Si: silicon with 1 B and 2 Zn added, and 1 Si removed, in charge state +1, structure 0fc5f7
functional: PBEsol
energy relative to the initial configuration: -0.36 eV

HfO2: polar orthorhombic HfO2 with 1 O, 1 Si, 1 Y and 1 H added, and 2 Hf removed, in charge state −2, structure 9f641b
functional: r²SCAN
energy relative to the initial configuration: -0.93 eV